bixbyite In2O3 in Ia-3, interstitial O next to interstitial O, charge 0 by r2SCAN (remark: such values missed their lab check) → O 1s BE(defective) − BE(pristine), initial state only, single atom, higher-valued of 2 kinds of site at 4.0 Å from the defect centre 0.21 eV, initial-state O 1s core-level shift ΔEB with respect to the perfect crystal for the atom at 4.1 Å from the defect centre -0.05 eV
wurtzite Al0.67Sc0.33N with Lu on 16.7% of the cation sites, stress-free, one quasi-random Al24Sc16Lu8N48 cell, single domain by r2SCAN+rVV10 (remark: not checked against measurements) → piezoelectric stress constant e33 3.15 C/m², piezoelectric stress constant e31 -0.85 C/m², piezoelectric stress constant e15 -0.18 C/m², e31,f -3.59 C/m²
interstitial oxygen in an m-ZrO2(010) stack contacted on both sides by TiN(001) electrodes, with an O excess of 5.5 nm⁻², 2.4 Å inside the electrode from interface 1, 9.2×10¹³ per cm² by r2SCAN (remark: one site in one model; the defect moves or rebonds away from this site) → shortest bond length of the O atom, to Ti 2.05 angstrom, atoms-in-molecules (AIM) net charge on the oxygen atom -1.39 e
F-decorated O vacancy near the interface of amorphous HfO2 on amorphous InGaZnO4, 1.9 Å into the amorphous HfO2 from interface 1 by HSE06 (remark: one site in one model; includes a wider rearrangement of the stack; a lower structure may be missing; not checked against measurements) → F binding energy with EF at the valence band edge of a-InGaZnO4 (free-atom reference, positive = bound) 1.54 eV, fluorine binding energy (positive when bound, relative to the free atom) for a midgap Fermi level in amorphous InGaZnO4 2.85 eV, binding energy of F relative to a free F atom (positive if bound), Fermi level at the CBM of amorphous InGaZnO4 4.16 eV
indium gallium zinc oxide in P2/m, #10, tin–vacancy complex (SnGa–VGa), Ga and Zn ordered in rows, charge -1, spin 1/2, about C1 symmetry, nucleus: O with 2 Ga at 1.88 to 2.21 Å and 2 Zn at 1.98 to 1.99 Å, 2.55 Å from the atom with the most spin by r2SCAN on HSE06 geometries (remark: this charge is never the stable one; in a test radical the isotropic part was over 25% off the all-electron value) → ¹⁷O isotropic hyperfine coupling constant -23.3 MHz, uniaxial hyperfine constant b of the oxygen-17 nucleus (A∥ = a + 2b) -14.9 MHz
BaSnO3 (perovskite), (001) film at 0% biaxial strain, space group Pm-3m, pseudocubic axes a ≤ b, single domain at 0 K and fixed strain by r2SCAN+rVV10 with PBEsol's Born charges and ε∞ (remark: not checked against measurements) → out-of-plane dielectric constant between fields of ±1 MV/cm 18.3, induced OOP polarization at a bias field of 1 MV/cm 1.53 μC/cm2, volumetric energy storage density (ESD) at 1 MV/cm applied across the film thickness 0.76 J/cm³
Nb2O5 glass, one Ar atom, at one cell's lowest site, centred 2.98 Å from the nearest atom of the undisturbed glass, closest contact Ar to O 3.15 Å by rev-vdW-DF2 on r2SCAN+rVV10 geometries (remark: not checked against measurements; a learned potential made the glass; bonds of the glass change) → binding energy of the dissolved species in the host (free gas as zero, negative if bound) -0.23 eV
baddeleyite-type hafnium(IV) oxide, substitutional bismuth on the hafnium site (BiHf), net spin 1 μB at charge 0 and 0 μB at charge -1 by HSE06 (remark: one charge is never the lowest (negative U); such energies were too low in their lab check) → vertical emission energy for radiative electron capture at charge state 0 2.81 eV, vertical photoionisation energy for electron release from charge state -1 4.65 eV
A15 Nb3Ir, r2SCAN structure by r2SCAN + Boltzmann transport with a constant relaxation time (remark: this method missed its lab check on Hall coefficients for a constant mean free path; the mean Hall coefficient's sign depends on the scattering that is assumed) → ordinary Hall coefficient for ωcτ ≪ 1 at 295 K (RH < 0 for electrons) -0.041 ×10⁻¹⁰ m³/C
methylated amorphous SiO2 (a model of SiOCH), with 2.8 Si-CH3 and 1.4 OH per nm², reaction C2F3O2* + H* → CF3COOH at a full inhibitor layer of CF3COOH (bound by CF3COOH + OH* → C2O2F3* + H2O; 0.7 per nm²), 1.45 nm² cell by optB88-vdW//r2SCAN+rVV10 (remark: r2SCAN+rVV10 missed its lab check on layers' densities and losses; from a constrained structure, not a true saddle; one patch of a glass that a learned potential made; the products lie above the transition state; the saddle may be that of another motion; the slab may have a lower form) → ΔE‡ 3.81 eV
gas-phase reaction SiH(CH3)3 → Si(CH3)3 + H by ωB97M-V//PBE0-D3(BJ) (remark: not checked against measurements) → enthalpy change for the reaction at 298 K 399.4 kJ/mol
[In(C2H3O2)(OH)(H2O)4]⁺ cation in water, octahedral, singlet, ligand bound by 1 carboxyl O; ligand, in any protonation state: acetate by ωB97M-V/SMD//B3LYP-D4 with no outer waters → Wiberg index of the indium–carboxyl oxygen bond 0.39, In–OH Wiberg bond index 0.60, minimum indium–water Wiberg bond index 0.27, max. WBI(In–OH2) 0.31
antipolar orthorhombic (Pbca) Hf0.5Zr0.5O2 doped with 6.25 cat.% Ga, charge-compensated by oxygen vacancies on 1.56% of the O sites, clamped to the polar phase's (111) plane at 0% biaxial strain, in its own lowest orientation, one quasi-random Hf15Zr15Ga2O63 cell by LDA (remark: not checked against measurements) → shortest pseudocubic lattice parameter 4.955 angstrom, intermediate pseudo-cubic cell parameter 5.020 angstrom, largest pseudocubic lattice parameter 5.175 angstrom
the gas-phase ion-pair formation e⁻ + ZnEt(SH) → Zn(SH)⁻ + C2H5⁺ + e⁻ by ωB97M-V//ωB97X-D3(BJ) (remark: not checked against measurements) → thermodynamic energy threshold E_thr at 0 K 9.12 eV
isolated Be⁰–Sr⁰ atom pair, lowest electronic state found, spin-unrestricted by scalar-relativistic r2SCAN (remark: spin-contaminated, so the true ground state's may differ) → twice the total spin projection (2S_z) at 1.4 Å 2, twice the total spin projection (2S_z) at 1.5 Å 2, twice the total spin projection (2S_z) at 1.6 Å 2, twice the total spin projection (2S_z) at 1.8 Å 2, twice the total spin projection (2S_z) at 2.8 Å 0.00, twice the total spin projection (2S_z) at 3 Å 0.00
a-InGaZnO (In:Ga:Zn = 2:1:1), O atom (bonded to 2 In, 1 Ga and 1 Zn at 1.85 to 2.17 Å), defect-free, quenched sample 1 by LAK on r2SCAN geometries (remark: such values missed their lab check; a learned potential made the glass; the sign means little, as η is near 1) → ¹⁷O NMR quadrupolar coupling parameter C_Q -1.95 MHz
amorphous Ta2O5 with 4.7 OH per nm², reaction O-H* + Mo(NtBu)2(NMe2)2 → O-Mo(NtBu)2(NMe2)* + HNMe2 (Mo(NtBu)2(NMe2)2 = bis(tert-butylimido)bis(dimethylamido)molybdenum), 1.27 nm² cell, gas at 10 Pa by transition-state theory on rev-vdW-DF2//r2SCAN+rVV10 (remark: this method missed its lab check on sticking probabilities; a lower, reacted state exists; an upper limit; crowded by its periodic images; no saddle was found; one patch of a glass that a learned potential made; the slab has a lower form) → base-10 logarithm of the per-site net rate in s⁻¹ at 150 °C, assuming no competing reactions 4.2, base-10 logarithm of the per-site net rate in s⁻¹ at 250 °C, assuming no competing reactions 4.1, base-10 logarithm of the per-site net rate in s⁻¹ at 350 °C, assuming no competing reactions 4.1, base-10 logarithm of the per-site net rate in s⁻¹ at 450 °C, assuming no competing reactions 4.0
t-HfO2:Be (P42/nmc) with 3.12% Be on the cation sublattice and 1.56% charge-compensating V_O on the O sublattice, clamped to the polar phase's (001) plane at 0% biaxial strain, in its own lowest orientation, one quasi-random Hf31BeO63 cell by PBEsol (remark: not checked against measurements; the tetragonal cell is distorted, and is tetragonal only on average) → shortest pseudocubic lattice parameter 5.033 angstrom, intermediate pseudo-cubic cell parameter 5.046 angstrom, largest pseudocubic lattice parameter 5.229 angstrom
adsorbed cyclic CCCHCHCH on the NiAl(110) surface exposing both Al and Ni by rev-vdW-DF2 (remark: this method missed its lab check) → ΔE_form (ref. CH4(g) and H2(g)) 6.45 eV
the reaction RhCp(CO)2* → Rh(CO)2* + (Cp)* on Rh(111) precovered with 12.7 H per nm², 1.57 nm² cell by harmonic transition-state theory on RPBE//rev-vdW-DF2 (remark: DFT didn't follow the whole path; may be too fast, as any rise to the separated fragments isn't counted) → log₁₀ of the forward rate constant kf (s⁻¹) at 200 °C 3.6, log₁₀ of the forward rate constant kf (s⁻¹) at 300 °C 5.3, log₁₀ of the forward rate constant kf (s⁻¹) at 400 °C 6.4, log10 of the unblocked reaction probability per gas-surface encounter at 300 °C (no blocking by the layer) -7.5
the gas-phase dissociative ionization e⁻ + BH2F → BH2 + F⁺ + 2 e⁻ by CCSD(T)//ωB97X-D3(BJ) (remark: not checked against measurements) → thermodynamic energy threshold E_thr at 0 K 24.59 eV
TiCl4 on the clean wurtzite ZnO(10-10) surface, coverage 0.75 per nm², intact by RPBE-D3//r2SCAN+rVV10 (remark: not checked against measurements; at best metastable, as a reacted form is lower in r2SCAN+rVV10) → electronic adsorption energy ΔE_ads, exothermic negative -2.83 eV
clean Ru(0001) surface, reaction [C2H3O2]* + Ru(EtCp)(dmpd) → dmpd* + [C2H3O2]Ru(EtCp)* (Ru(EtCp)(dmpd) = (2,4-dimethylpentadienyl)(ethylcyclopentadienyl)ruthenium) at a full inhibitor layer of acetic acid (bound by AcOH → C2H3O2* + ½ H2; 7.6 per nm²), 1.57 nm² cell by r2SCAN+rVV10 (remark: not checked against measurements; a surface atom is drawn up, over an unknown barrier; from a constrained structure, not a true saddle) → ETS − E(separated reactants) 7.93 eV, ETS − EIS, with the adsorbed state as initial state (IS) 8.45 eV
Si substituting for B in free-standing single-layer h-BN by HSE06 (remark: such sites, shapes and spins missed their lab check) → N_↑ − N_↓ (q = +1) 0.0 Bohr magnetons, separation between the Si atom and its closest neighbour, N, for q = +1 1.62 angstrom, Bader charge of Si for the defect in charge state +1 3.10 e, N_↑ − N_↓ (q = 0) 1 Bohr magnetons, separation between the Si atom and its closest neighbour, N, for q = 0 1.70 angstrom, Bader charge of Si for the defect in charge state 0 2.38 e
isolated Na⁰–Si⁰ atom pair, lowest electronic state found by scalar-relativistic r2SCAN → ε_HOMO(R = 0.1 Å) -2.47 eV, ε_HOMO(R = 0.125 Å) -2.64 eV, ε_HOMO(R = 0.15 Å) -2.91 eV, ε_HOMO(R = 0.2 Å) -3.56 eV, ε_HOMO(R = 0.25 Å) -4.16 eV, ε_HOMO(R = 0.3 Å) -4.61 eV
the gas-phase ion-pair formation e⁻ + Sn(OH) → Sn⁺ + OH⁻ + e⁻ by r2SCAN-D4//ωB97X-D3(BJ) (remark: not checked against measurements) → thermodynamic energy threshold E_thr at 0 K 9.36 eV
dissociation of adsorbed SiClI3 into adsorbed SiI3 and an adsorbed Cl atom on Si-terminated PtSi(011) (axes b < a < c) by harmonic transition-state theory on r2SCAN+rVV10//rev-vdW-DF2 (remark: the same calculation in rev-vdW-DF2 missed its lab check on barriers; the path may rise further; it probably has a faster way to split; only an estimate, as no saddle converged) → log₁₀ of the surface reaction probability per collision from the gas phase at 300 °C 0.0
clean Cu(111) surface, band of the bend of NH bonded to C and two Cu (the 3rd highest in wavenumber of 4 such; one mode per cell) at the reacting site after the step aniline → NHPh* + H* (aniline dissociates at a bond to H), 0.9 nm² cell by r2SCAN+rVV10 (remark: such values missed their lab check in r2SCAN+rVV10; the product may have lower forms) → band position (harmonic approximation) 528 1/cm
diamond cubic Si in Fd-3m, Ge on Si's site next to a vacancy of Si, net spin 1 μB at charge +1 and 0 μB at charge 0 by HSE06 (remark: the spin is unsure) → (+/0) defect level above the top of the valence band 0.18 eV, (+/0) defect level below the bottom of the conduction band 0.96 eV
RuTi in Pm-3m, #221, vacancy-assisted tungsten migration, on Ru's site, paired with a vacancy of Ru by r2SCAN → Bader charge on W at the saddle point -1.16 e, transition-state tungsten magnetic moment 0.0 Bohr magnetons, saddle-point relaxation volume 4.3 Å³, d_min(W-Ti) at the TS 2.65 angstrom, d_min(W-Ru) at the TS 3.03 angstrom
Ni2Al3 in P-3m1, Ni on Al's site paired with one Al vacancy by RPBE + transition-state theory with r2SCAN vibrations (remark: the same calculation in r2SCAN missed its lab check on diffusion in compounds; its lowest form is Ni vacancy plus 2 × Ni on Al's site; a lower path may exist) → log10 of the defect diffusion coefficient along the c axis in cm²/s at 300 °C -13.8
the reaction SiI3N(C(CH3)(NCH(CH3)2))(CH(CH3)2)* → iPr-amd* + SiI3* on Si-terminated CoSi2(111), iPr-amd: N,N'-diisopropylacetamidinate by harmonic transition-state theory on RPBE//rev-vdW-DF2 (remark: a lower, chelated state may have been missed; the reactant is unbound in this method, so this means little) → log₁₀ of the forward rate constant kf (s⁻¹) at 200 °C -8.6, log₁₀ of the forward rate constant kf (s⁻¹) at 300 °C -4.9, log₁₀ of the forward rate constant kf (s⁻¹) at 400 °C -2.4